* Cl diffusion along the Σ9 (221)[1-10] symmetric tilt grain boundary in fcc Ir: PBEsol (remark: the same calculation in r2SCAN missed its lab check) ΔE_seg (reference: most stable solute site in bulk Ir, negative = segregation favored) -1.80 eV